{"formula": "Pt2Al3", "sg": "P-3m1", "case": "free-standing 1.03 nm diameter [10-10] nanowire, 38 atoms per repeat, as Al22Pt16, 300 K, current along the wire", "xc": "RPBE on rescaled r²SCAN geometries", "remark": "not checked against measurements", "conductance in the ballistic limit [G₀]": 4.73, "ballistic conductance per unit cross-sectional area [×10¹⁵ S/m²]": 0.430, "ballistic conductance per unit area normalised by its bulk value": 0.904, "ratio of electrical conductivity to that of the bulk for a common constant relaxation time": 0.443}
{"formula": "OsSi", "sg": "Pm3̄m, No. 221", "case": "free-standing wire, 0.79 nm across and running along [110],, 16 atoms per unit cell, composition Os₈Si₈, T = 300 K, transport along the wire axis", "xc": "RPBE on rescaled r²SCAN geometries", "remark": "not checked against measurements", "conductance in the ballistic limit [G₀]": 5.81, "ballistic conductance per unit cross-sectional area [×10¹⁵ S/m²]": 0.902, "ballistic conductance per unit area normalised by its bulk value": 1.88, "ratio of electrical conductivity to that of the bulk for a common constant relaxation time": 0.848, "G↑/(G↑ + G↓) in the ballistic limit (↑ = majority spin) [%]": 42}
{"formula": "WC", "sg": "P-6m2", "case": "free-standing 0.43 nm diameter [0001] nanowire, 4 atoms per repeat, as W2C2, 300 K, current along the wire", "xc": "DFT-r2SCAN", "remark": "not checked against measurements; partly reconstructed from the ideal cut; a lower magnetic state may have been missed; magnetic here, unlike the bulk, perhaps spuriously; another spin state competes", "ballistic conductance at E − EF = -0.2 eV [G₀]": 1.70, "ballistic conductance at E − EF = -0.1 eV [G₀]": 1.27, "ballistic conductance at E − EF = +0.1 eV [G₀]": 1.66, "ballistic conductance at E − EF = +0.2 eV [G₀]": 1.05}
{"formula": "Cu₃Al", "sg": "Pmmn, No. 59", "case": "free-standing wire, 0.94 nm across and running along [100],, 24-atom periodic unit of composition Al₆Cu₁₈, a shorter than b, T = 300 K, axial transport", "xc": "RPBE on rescaled r²SCAN geometries", "remark": "not checked against measurements", "conductance in the ballistic limit [G₀]": 8.82, "ballistic conductance per unit cross-sectional area [×10¹⁵ S/m²]": 0.947, "ballistic conductance per unit area normalised by its bulk value": 0.935, "ratio of electrical conductivity to that of the bulk for a common constant relaxation time": 0.829}
{"formula": "MoP", "sg": "P6̄m2, No. 187", "case": "free-standing wire, 1.91 nm across and running along [21̄1̄0],, 64 atoms per unit cell, composition Mo₃₂P₃₂, T = 300 K, transport along the wire axis", "xc": "DFT-r2SCAN", "remark": "not checked against measurements; magnetic here, unlike the bulk, perhaps spuriously", "conductance in the ballistic limit [G₀]": 15.4, "ballistic conductance per unit cross-sectional area [×10¹⁵ S/m²]": 0.417, "ballistic conductance per unit area normalised by its bulk value": 0.696, "ratio of electrical conductivity to that of the bulk for a common constant relaxation time": 0.342, "G↑/(G↑ + G↓) in the ballistic limit (↑ = majority spin) [%]": 50}
{"formula": "OsAl", "sg": "Pm3̄m, No. 221", "case": "free-standing wire, 0.99 nm across and running along [110],, 24 atoms per unit cell, composition Al₁₂Os₁₂, T = 300 K, transport along the wire axis", "xc": "PBEsol on rescaled r²SCAN geometries", "remark": "not checked against measurements; partly reconstructed from the ideal cut; very sensitive to the Fermi level", "ballistic conductance at E − EF = -0.2 eV [G₀]": 2.92, "ballistic conductance at E − EF = -0.1 eV [G₀]": 1.49, "ballistic conductance at E − EF = +0.1 eV [G₀]": 2.63, "ballistic conductance at E − EF = +0.2 eV [G₀]": 5.35}
{"formula": "Al₃Hf", "sg": "I4/mmm, No. 139", "case": "free-standing wire, 1.49 nm across and running along [100],, Al3Ti-type (D022), 40 atoms per axial period, composition Al₃₀Hf₁₀, 300 K, transport along the wire", "xc": "PBEsol + non-self-consistent spin-orbit coupling on rescaled r²SCAN geometries", "remark": "not checked against measurements; partly reconstructed from the ideal cut; functionals differ widely on its moments; run without spin, though it may be magnetic", "ballistic conductance at E − EF = -0.2 eV [G₀]": 6.91, "ballistic conductance at E − EF = -0.1 eV [G₀]": 6.07, "ballistic conductance at E − EF = +0.1 eV [G₀]": 6.04, "ballistic conductance at E − EF = +0.2 eV [G₀]": 6.57}
{"formula": "PtAl2", "sg": "Fm-3m", "case": "free-standing 0.82 nm diameter [100] nanowire, 18 atoms per repeat, as Al12Pt6, 300 K, current along the wire", "xc": "RPBE on rescaled r²SCAN geometries", "remark": "not checked against measurements", "conductance in the ballistic limit [G₀]": 3.96, "ballistic conductance per unit cross-sectional area [×10¹⁵ S/m²]": 0.573, "ballistic conductance per unit area normalised by its bulk value": 0.638, "ratio of electrical conductivity to that of the bulk for a common constant relaxation time": 0.384}
{"formula": "Pd₂Al₃", "sg": "P3̄m1, No. 164", "case": "free-standing wire, 0.97 nm across and running along [0001],, 24 atoms per unit cell, composition Al₁₄Pd₁₀, T = 300 K, transport along the wire axis", "xc": "PBEsol + non-self-consistent spin-orbit coupling on rescaled r²SCAN geometries", "remark": "not checked against measurements", "conductance in the ballistic limit [G₀]": 5.93, "ballistic conductance per unit cross-sectional area [×10¹⁵ S/m²]": 0.625, "ballistic conductance per unit area normalised by its bulk value": 1.39, "ratio of electrical conductivity to that of the bulk for a common constant relaxation time": 0.847}
{"formula": "PdSi", "sg": "Pnma", "case": "free-standing 0.87 nm diameter [010] nanowire, 14 atoms per repeat, as Pd7Si7, 300 K, current along the wire", "xc": "PBEsol on rescaled r²SCAN geometries", "remark": "not checked against measurements", "ballistic conductance at E − EF = -0.2 eV [G₀]": 4.10, "ballistic conductance at E − EF = -0.1 eV [G₀]": 2.64, "ballistic conductance at E − EF = +0.1 eV [G₀]": 5.12, "ballistic conductance at E − EF = +0.2 eV [G₀]": 4.10}
{"formula": "Os₂Al₃", "sg": "I4/mmm, No. 139", "case": "free-standing wire, 1.5 nm across and running along [100],, 40 atoms per unit cell, composition Al₂₄Os₁₆, T = 300 K, transport along the wire axis", "xc": "RPBE on rescaled r²SCAN geometries", "remark": "not checked against measurements; functionals differ widely on its moments; its moments gain little, and may vanish with more k-points", "ballistic conductance at E − EF = -0.2 eV [G₀]": 15.2, "ballistic conductance at E − EF = -0.1 eV [G₀]": 14.2, "ballistic conductance at E − EF = +0.1 eV [G₀]": 13.6, "ballistic conductance at E − EF = +0.2 eV [G₀]": 13.7}
{"formula": "Re", "sg": "P6₃/mmc, No. 194", "case": "free-standing wire, 0.64 nm across and running along [21̄1̄0],, temperature 300 K, axial current flow, 6 atoms in the 1D unit cell", "xc": "DFT-r2SCAN", "remark": "not checked against measurements", "conductance in the ballistic limit [G₀]": 5.27, "ballistic conductance per unit cross-sectional area [×10¹⁵ S/m²]": 1.28, "ballistic conductance per unit area normalised by its bulk value": 1.15, "ratio of electrical conductivity to that of the bulk for a common constant relaxation time": 1.07}
{"formula": "TiSi", "sg": "Pnma, No. 62", "case": "free-standing wire, 1.06 nm across and running along [001],, 30 atoms per unit cell, composition Ti₁₅Si₁₅, T = 300 K, transport along the wire axis", "xc": "DFT-r2SCAN", "remark": "not checked against measurements; magnetic here, unlike the bulk, perhaps spuriously; another spin state competes", "ballistic conductance at E − EF = -0.2 eV [G₀]": 3.14, "ballistic conductance at E − EF = -0.1 eV [G₀]": 3.04, "ballistic conductance at E − EF = +0.1 eV [G₀]": 2.67, "ballistic conductance at E − EF = +0.2 eV [G₀]": 2.98}
{"formula": "Mo3Al", "sg": "Pm-3n", "case": "free-standing 0.64 nm diameter [110] nanowire, 15 atoms per repeat, as Al4Mo11, 300 K, current along the wire", "xc": "PBEsol + non-self-consistent spin-orbit coupling on rescaled r²SCAN geometries", "remark": "not checked against measurements", "conductance in the ballistic limit [G₀]": 2.39, "ballistic conductance per unit cross-sectional area [×10¹⁵ S/m²]": 0.576, "ballistic conductance per unit area normalised by its bulk value": 1.20, "ratio of electrical conductivity to that of the bulk for a common constant relaxation time": 0.626}